DFT results

Calculations on Ag3Cu2F7 (I4/mmm) (at 16 GPa) with vdW-DF3-opt2 yield a theoretical E_gap of 0.00 eV.
With PBEsol, we obtain for MnRh2Al4 (P4/mmm) a magnetic moment per atom of 0.00 μB/atom.
With v2-sregTM, we obtain for AlPtV₆ (Pm3̄, cubic) a theoretical E_gap of 0.00 eV.
With PBEsol+SOC, we obtain for IrFeBaO₆ (P312, trigonal) (at 1.5 GPa) a magnetic moment per atom of 0.13 μB/atom.
With LDA, we obtain for AgScSrTe₃ (C2/m, monoclinic) (remark: doubtful: it includes the strain energy of another functional's geometry) an E − E(P21/m) of 62.47 meV atom⁻¹.
With PET-MAD-S 1.6+D3(BJ) (machine-learned potential), we obtain for ordered Cd₀.₃Hg₀.₁Zn₀.₆S (Pm, monoclinic) an E_f of -0.89 eV per atom.
Calculations on CoNiSi2 (P21) (+3.6% biaxial strain in the (010) plane) with PET-OMat-S (machine-learned potential) yield an atomic volume of 11.5 Å3/atom.
Calculations on Ag₂PbC₂O₆ (P3̄, trigonal) with DSH yield a theoretical E_gap of 5.61 eV.
Calculations on Ti3TaCo4Si4 (Pmm2) with r2SCAN yield a theoretical E_gap of 0.00 eV.
Calculations on Cu₄KS₃ (P4/mmm, tetragonal) (-1% biaxial strain in the (001) plane) with r2SCAN yield a density of states within about 0.2 eV of the Fermi energy of 0.464 states/eV per atom.
With WC, we obtain for BiPbSe₂F (P4/nmm, tetragonal) an atomic volume of 24.4 Å3/atom.
With PBEsol, we obtain for Au₃Cu₃Pt₂ (Pm, monoclinic) (Pm order with 43% unlike pairs) (remark: doubtful: two programs disagree under PBEsol) an index of refraction at 193 nm of 1.380.
With LDA, we obtain for Np₂KSe₆ (Immm, orthorhombic) a magnetic moment per atom of 0.69 μB/atom.
Calculations on Ga5NPAs3 (P1) (P1 order with 40% unlike pairs) with GFN1-xTB (tight binding) yield an energy relative to the Cm ordering with 42% unlike pairs of 1.354 meV atom⁻¹.
With r2SCAN, we obtain for In₂Sc₂YN₅ (Immm, orthorhombic) an atomic volume of 12.6 Å3/atom.
With r2SCAN+D3(BJ), we obtain for As₂S₂Se (R3m, rhombohedral) (+1% biaxial strain in the (0001) plane) an effective mass of electrons of 0.20 m_0.
Calculations on LaPtAlGe (Cmcm) (+2% uniaxial strain along [010], other dimensions held) with AM05 yield a density of states within about 0.2 eV of the Fermi energy of 0.625 states/eV per atom.
With r2SCAN, we obtain for ZnRu₃Nb₈ (P4/mmm, tetragonal) a stiffness matrix element C33 of 294.1 GPa, a stiffness matrix element C44 of 58.24 GPa, a Hill-averaged Poisson ratio of 0.385, a longitudinal sound speed in the polycrystalline material of 5.453 km s⁻¹, an aggregate shear-wave velocity VS of 2.358 km s⁻¹ and a Debye temperature derived from elastic moduli of 311.0 K.
Calculations on GaTi₈N₄ (I4/m, tetragonal) with r2SCAN yield an E_f of -1.40 eV per atom.
In experiments on In0.4Ga0.6P (alloy, F-43m), the optical gap is 1.85 eV (approximate, 3.5-4 nm film made by ion implantation on GaP(111), optical absorption). Calculations on ordered In₀.₄Ga₀.₆P (Imm2, orthorhombic) (-1.6% biaxial strain in the (100) plane) with r2SCAN+D4 yield a theoretical min. direct gap of 1.574 eV.
With rVV10, we obtain for C₁₀H₂F₄O₂Te (P1̄, triclinic) an E_f of -0.43 eV per atom.
Calculations on Al₂Cu₃W (P6₃/mmc, hexagonal) with SevenNet-0 (machine-learned potential) yield a stiffness matrix element C44 of 16.72 GPa, a Hill-averaged Poisson ratio of 0.407, a longitudinal sound speed in the polycrystalline material of 4.325 km s⁻¹, an aggregate shear-wave velocity VS of 1.716 km s⁻¹ and a Debye temperature derived from elastic moduli of 243.4 K.
With LDA, we obtain for MoTi₄GeSi₂ (Imm2, orthorhombic) a density of states within about 0.2 eV of the Fermi energy of 0.641 states/eV per atom.
With r2SCAN, we obtain for Al₄CuRh₃ (P4/mmm, tetragonal) a ρ of 7.588 g/cc, a ⟨dNN⟩ of 2.572 Å, a lattice parameter a of 2.962 Å, a length of lattice vector c of 11.98 Å and a mean distance d_avg of the 8 nearest atoms from the Cu site of 2.562 Å.
Calculations on V₂MgB₆ (P6/mmm, hexagonal) with HSE06 (remark: doubtful: it includes the strain energy of another functional's geometry) yield an E_f of -0.56 eV per atom.
With PBEsol, we obtain for HgAu₂GeS₃Se (Cm, monoclinic) an atomic volume of 22.8 Å3/atom.
With mBJ, we obtain for Sc₂BaSe₄O₁₂ (P1̄, triclinic) a mh* (harmonic average over directions) of 2.117 m_0.
With PBEsol, we obtain for strontium peroxide (Pnma, orthorhombic) (+0.5% biaxial strain in the (010) plane) a ΔE vs. the undeformed cell of 0.274 meV atom⁻¹ and a mean biaxial stress (tension positive) of 0.664 GPa.
With PBEsol, we obtain for AuRh₂Y₃ (P4/mmm, tetragonal) a polycrystalline shear modulus in the Voigt-Reuss-Hill approximation of 27.82 GPa, a VRH Young's modulus of 77.01 GPa, a stiffness matrix element C11 of 134.9 GPa, a stiffness matrix element C12 of 111.3 GPa, a stiffness matrix element C13 of 87.83 GPa and a stiffness matrix element C33 of 151.4 GPa.
Calculations on ordered LaCuAl₀.₅In₀.₅Ga₂ (Pmm2, orthorhombic) (+0.75% biaxial strain in the (100) plane) with HSE06 yield an atomic volume of 20.3 Å3/atom.
With LDA, we obtain for AlFeRu₂ (Fm3̄m, cubic) (spins up-up-down-down) a maximum site-projected spin moment of 2.334 μ_B.
With r2SCAN, we obtain for ordered Ge₀.₅Si₀.₅O₂ (Fdd2, orthorhombic) (+3% uniaxial strain along [001]) a longest Si–X distance (X = first-shell neighbor) of 1.628 Å and a mean transverse normal strain of -1.260 %.